Simulation summary

Within PBEsol, a (11-20) slab of SrCa3O4 in R-3m (3.4 Å film) is found to have a mean NN distance of 2.159 Å, a slab thickness between the outermost nuclei of 1.805 Å and a minimum interatomic distance of 2.140 Å. A neutral vacancy on the In sublattice (site 3 of 3) in In3AlO6 in R3 (40-atom cell) was studied in LDA, where its net spin magnetization integrated over the cell equals 2.999 μ_B and its highest spin magnetic moment among all atomic sites equals 0.296 μ_B. A (10-10) slab of GaSc2N3 in P-3m1 (10.9 Å film) was studied in PET-OMAD-S (machine-learned potential), where its γ_surf equals 2.8 J m⁻². Measurements on the (0001) surface of Ru (P63/mmc) find a work function of 5.52 eV (single crystal, (0001) face, photoemission). A (0001) slab of hcp ruthenium metal (8.5 Å film) was studied in WC, where its E_vac − EF equals 5.3 eV. Within HSE06@PBE, a (10-10) slab of InGa5As6 in P31m (18.2 Å film) is found to have an ionisation energy of 5.2 eV. A (100) slab of InGa2PSb2 in I-4m2 (8.5 Å film) was studied in HSE06, where its ionisation energy equals 4.8 eV. Within LAK, rammelsbergite (nickel diarsenide) is found to have a DOS near EF (about ±0.4 eV) of 0.303 states/eV per atom. Within AM05, a (0001) slab of hcp potassium metal (15.6 Å film) is found to have a DOS near EF (about ±0.2 eV) of 0.829 states/eV per atom. Within r2SCAN+D3(BJ), NbWS2Se2 in Cm (remark: doubtful) is found to have a DOS near EF (about ±0.4 eV) of 0.417 states/eV per atom. SnGe3O8 in C2/m was studied in r2SCAN, where its V/N equals 10 A^3/atom. Within PBEsol, GaAlNAs in P3m1 is found to have a DOS near EF (about ±0.2 eV) of 0.139 states/eV per atom. A neutral vacancy on the Pt sublattice in Sn2PtS6 in P-3m1 (36-atom cell) was studied in PBE+D3(BJ), where its calculated largest eigenvalue gap in the neighborhood of the Fermi level equals 0.306 eV and its calculated E_gap (HOMO-LUMO) equals 0.306 eV. A (001) slab of GeSiO4 in P21 (21.1 Å film) was studied in PBEsol, where its mean NN distance equals 1.666 Å, its slab thickness between the outermost nuclei equals 20.64 Å and its minimum interatomic distance equals 1.630 Å. Within PBEsol+D3(BJ), a (110) film of NaI (about 11 Å thick, with Li for the outermost Na) is found to have an electron affinity (EA) of 2.6 eV. Within PBEsol, a neutral Cd vacancy (next to 1 S and 3 Te) in Cd2STe in R3m (28-atom cell, from the pure elements) is found to have an energy of formation of 2.0 eV. A neutral vacancy on the Al sublattice (site 1 of 2) in Al3Sn in I4/mmm (32-atom cell) was studied in LAK, where its DOS near EF (about ±0.4 eV) equals 0.446 states/eV per atom.